1. La4IrRh3Au2 (Cm): r2SCAN cell volume per atom 23.2 A^3/atom
2. Ir6RuCr (P4/mmm), cobalt substituting for iridium (Co_{Ir}) (site 1 of 2), 1 in 24: r2SCAN energy of substitution 0.50 eV